Substitutional Al on the Ge site paired with substitutional Si on the Ge site in rutile GeO2 (in its lowest form at each charge) was studied in HSE06 (remark: the supercell may bias an open shell's anisotropy; not checked against measurements), where its formation energy change ΔE_form of the defect in charge state 0 for a -1.5% hydrostatic change in cell volume equals -95 meV, its formation energy change ΔE_form of the defect in charge state 0 for a +1.5% hydrostatic change in cell volume equals 86 meV, its formation energy at -2% (001) biaxial strain relative to the unstrained crystal, q = 0 equals -120 meV, its formation energy at +2% (001) biaxial strain relative to the unstrained crystal, q = 0 equals 71 meV, its ΔE^f (q = 0, σ ∥ [100], ε = -1%) equals -14 meV and its ΔE^f (q = 0, σ ∥ [100], ε = +1%) equals 14 meV.

Within HSE06, substitutional Li on the Ga site paired with substitutional Si on the Ga site in wurtzite GaN (in its lowest form at each charge) (remark: not checked against measurements) is found to have a change in charged-state formation energy at EF = VBM, q = +1, hydrostatic ΔV/V = -1.5% of -45 meV, a change in charged-state formation energy at EF = VBM, q = +1, hydrostatic ΔV/V = +1.5% of 33 meV, a change in defect formation energy at -2% biaxial strain in the (001) plane for charge state +1, with the Fermi level at the VBM of -6 meV, a change in defect formation energy at +2% biaxial strain in the (001) plane for charge state +1, with the Fermi level at the VBM of 61 meV, a formation energy at -1% strain under [100] uniaxial stress relative to the unstrained crystal, charge state +1, energetically most favourable orientation, Fermi level at the valence band maximum of 13 meV and a formation energy at +1% strain under [100] uniaxial stress relative to the unstrained crystal, charge state +1, energetically most favourable orientation, Fermi level at the valence band maximum of -6 meV.

Substitutional Nb on the Hf site paired with substitutional Si on the Hf site in monoclinic HfO2 (in its lowest form at each charge) was studied in HSE06 (remark: the supercell may bias an open shell's anisotropy; not checked against measurements), where its formation energy change ΔE_form of the defect in charge state 0 for a -1.5% hydrostatic change in cell volume equals -30 meV, its formation energy change ΔE_form of the defect in charge state 0 for a +1.5% hydrostatic change in cell volume equals 29 meV, its formation energy at -2% (001) biaxial strain relative to the unstrained crystal, q = 0 equals -320 meV, its formation energy at +2% (001) biaxial strain relative to the unstrained crystal, q = 0 equals 97 meV, its ΔE^f (q = 0, σ ∥ [100], ε = -1%) equals 32 meV and its ΔE^f (q = 0, σ ∥ [100], ε = +1%) equals -40 meV.